crystal & symmetry & case & functional & magnetic moment [Bohr magnetons per atom] \\
\hline
NiBa$_3$O$_4$ & R-3c, No. 167 & - & r²SCAN+rVV10 & 0.25 \\
CaNi4O8 & R-3m & -1% uniaxial strain along [0001] & hybrid DFT (HSE06) & 0.15 \\
AlMn$_2$ScMg & I-4m2, No. 119 & - & DFT-PBEsol & 0.42 \\
Al$_3$Co$_4$W & I4/mmm, No. 139 & lattice parameters set to WRu$_4$Al$_3$ values & DFT-PBEsol & 0.38 \\
TiCrSi$_3$C$_5$ & P3m1, No. 156 & under biaxial strain of +0.5% in the (0001) plane & r²SCANh & 0.20 \\
Fe$_3$W & Pm-3m, No. 221 & - & HISS & 2.69 \\
Pt$_2$FeTi & Fmmm, No. 69 & - & DFT (LDA) & 0.59 \\
ZnCoZrSc & P4mm, No. 99 & shear strain of +1.5% between the [001] and [100] directions & mBEEF & 0.19 \\
eta-Mn3N2 & I4/mmm & +1.5% biaxial strain in the (001) plane & DFT-PBEsol & 0.00 \\
FeBr$_4$ & Cmmm, No. 65 & - & rev-vdW-DF2 & 0.00 \\
Au$_5$Er & F-43m, No. 216 & - & HSEsol & 0.53 \\
FeNi2ZnN & P4/mmm & - & LDA (VWN) & 0.30 \\
Dy$_2$AsO$_2$ & I4/mmm, No. 139 & - & hybrid DFT (HSE06) & 1.99 \\
CuAgTe4O10 & P-1 & - & HISS & 0.00 \\
Ni$_5$Pt & P-6m2, No. 187 & under biaxial strain of -0.75% in the (0001) plane & DFT (r2SCAN) & 0.68 \\
Ga$_2$CoNb & P4/mmm, No. 123 & - & PBEsol+SOC & 0.09 \\